First-principles data

We ran r2SCAN on alpha-HoSF (absolute temperature 600 K) and found that its lattice thermal conductivity within one 100 nm grain (a) is 2.3 W/(m K), its lattice thermal conductivity within one 100 nm grain (b) is 2.3 W/(m K) and its lattice thermal conductivity within one 100 nm grain (c) is 1.7 W/(m K).
When NaLiNi(PO$_{4}$)F (P2$_{1}$/c) (absolute temperature 600 K) is calculated with r2SCAN+U, the lattice thermal conductivity within one 100 nm grain (a) is 1.4 W/(m K), the lattice thermal conductivity within one 100 nm grain (b) is 1.6 W/(m K) and the lattice thermal conductivity within one 100 nm grain (c) is 1.6 W/(m K).
We ran r2SCAN on magnesium difluoride (I4$_{1}$/amd) (absolute temperature 300 K) and found that its lattice thermal conductivity within one 100 nm grain (a) is 14 W/(m K), its lattice thermal conductivity within one 100 nm grain (b) is 14 W/(m K) and its lattice thermal conductivity within one 100 nm grain (c) is 7.1 W/(m K).
When Pr$_{3}$Si$_{2}$S$_{8}$I (C2/c) (absolute temperature 600 K) is calculated with r2SCAN, the lattice thermal conductivity within one 100 nm grain (a) is 0.54 W/(m K), the lattice thermal conductivity within one 100 nm grain (b) is 0.58 W/(m K) and the lattice thermal conductivity within one 100 nm grain (c) is 0.65 W/(m K).
When indium orthoniobate (C2/m) (absolute temperature 600 K) is calculated with r2SCAN, the lattice thermal conductivity within one 100 nm grain (a) is 2.1 W/(m K), the lattice thermal conductivity within one 100 nm grain (b) is 4.1 W/(m K) and the lattice thermal conductivity within one 100 nm grain (c) is 2.1 W/(m K).
When CuCrHfS4 (Cm) (at 300 K) is calculated with r2SCAN, the lattice thermal conductivity within one 100 nm grain (a) is 1.2 W/(m K), the lattice thermal conductivity within one 100 nm grain (b) is 3.7 W/(m K) and the lattice thermal conductivity within one 100 nm grain (c) is 2.0 W/(m K).
We ran r2SCAN on NiGe$_{3}$P$_{4}$ (I$\bar{4}$2m) (absolute temperature 300 K) and found that its lattice thermal conductivity within one 100 nm grain (a) is 17 W/(m K), its lattice thermal conductivity within one 100 nm grain (b) is 17 W/(m K) and its lattice thermal conductivity within one 100 nm grain (c) is 14 W/(m K).
We ran r2SCAN+U on NiMoO4 (Cmcm) (at 600 K) and found that its lattice thermal conductivity within one 100 nm grain (a) is 4.0 W/(m K), its lattice thermal conductivity within one 100 nm grain (b) is 3.3 W/(m K) and its lattice thermal conductivity within one 100 nm grain (c) is 3.5 W/(m K).
We ran r2SCAN on NiPd3S4 (P42/m) (at 300 K) and found that its lattice thermal conductivity within one 100 nm grain (a) is 9.9 W/(m K), its lattice thermal conductivity within one 100 nm grain (b) is 9.9 W/(m K) and its lattice thermal conductivity within one 100 nm grain (c) is 7.1 W/(m K).
We ran r2SCAN on SrRh$_{2}$(SeO$_{3}$)$_{4}$ (P2/m) (absolute temperature 300 K) and found that its lattice thermal conductivity within one 100 nm grain (a) is 2.8 W/(m K), its lattice thermal conductivity within one 100 nm grain (b) is 5.0 W/(m K) and its lattice thermal conductivity within one 100 nm grain (c) is 2.9 W/(m K).
When Cs$_{3}$BP$_{2}$ (C2/c) (absolute temperature 300 K) is calculated with r2SCAN+rVV10, the lattice thermal conductivity within one 100 nm grain (a) is 0.49 W/(m K), the lattice thermal conductivity within one 100 nm grain (b) is 0.34 W/(m K) and the lattice thermal conductivity within one 100 nm grain (c) is 0.46 W/(m K).
We ran r2SCAN on vanadium(II) selenide (P6$_{3}$/mmc) (absolute temperature 300 K) and found that its lattice thermal conductivity within one 100 nm grain (a) is 10 W/(m K), its lattice thermal conductivity within one 100 nm grain (b) is 10 W/(m K) and its lattice thermal conductivity within one 100 nm grain (c) is 18 W/(m K).